First-principles data

DD-PBE0 on HSE06 geometries gives the B-Na pair (BMg–NaMg) in magnesium oxide (charge +1, spin 1/2, about C1 symmetry, nucleus: Mg with 6 O at 2.02 to 2.15 Å, 2.02 Å from the atom with the most spin) (remark: the sign means little, as η is near 1) a ²⁵Mg quadrupolar coupling constant C_Q of -2.39 MHz.